DFT results

HSE06 run on Sr-Si co-doped wurtzite AlN with 8.33% Sr and 8.33% Si on the cation sites, 0 GPa, Al40Sr4Si4N48 quasirandom supercell, single configuration (remark: not checked against measurements) finished: unit-cell edge length a = 3.155 Å, cell length c = 5.070 Å
r²SCAN+rVV10//rev-vdW-DF2 run on NO* dissociation to N* and O* on the Si-terminated CoSi2(111) surface (remark: not checked against measurements; the surface itself rearranges) finished: reaction energy with each species adsorbed separately = -1.63 eV